Simulation summary

PBEsol+DMFT at 600 K, paramagnetic predicts that Cr5O8 (C2/m) (double counting: following, kelvin: 600) has a DMFT-calculated electronic gap of the paramagnet of 0.0 eV, a maximum single-axis long-lived local moment of the paramagnetic phase from DMFT of 2.7 Bohr magnetons and a maximum instantaneous local moment along a single axis (DMFT) of 2.93 Bohr magnetons.

r²SCAN+rVV10 predicts that K₃AuCl₂ (No. 139) has a volume of 32.0 A^3/atom.